DFT results

In$_3$Sb$_5$O$_{12}$ [I$\bar{4}$3m]; DFT (r2SCAN); per-atom electron population of the occupied Sb(5p) states 1.6; occupied Sb 5p band center relative to the valence band maximum -3.41 eV; per-atom electron population of the occupied O(2p) states 5.0; occupied O 2p band center relative to the valence band maximum -3.09 eV
Zn$_2$ScO$_2$(PO$_4$) [C2/c]; DFT (r2SCAN); per-atom electron population of the occupied Zn(3d) states 9.9; occupied Zn 3d band center relative to the valence band maximum -4.23 eV; per-atom electron population of the occupied Sc(3d) states 1.1; occupied Sc 3d band center relative to the valence band maximum -3.33 eV; per-atom electron population of the occupied P(3p) states 1.0; occupied P 3p band center relative to the valence band maximum -5.81 eV
C18H12Br2N2Pd [P-1]; r2SCAN+rVV10; per-atom electron population of the occupied N(2p) states 3.5; occupied N 2p band center relative to the valence band maximum -5.37 eV; per-atom electron population of the occupied H(1s) states 0.7; occupied H 1s band center relative to the valence band maximum -5.98 eV; per-atom electron population of the occupied Pd(4d) states 8.8; occupied Pd 4d band center relative to the valence band maximum -1.72 eV
Y$_4$BiAs$_2$Te [P2/m]; r2SCAN+rVV10; per-atom electron population of the occupied Y(4d) states 2.0; per-atom electron population of the occupied Bi(6s) states 1.6; Bi 6s-band center vs. E$_F$ (occupied states) -11.09 eV; per-atom electron population of the occupied Bi(6p) states 3.9; Bi 6p-band center vs. E$_F$ (occupied states) -2.48 eV; per-atom electron population of the occupied As(4s) states 1.5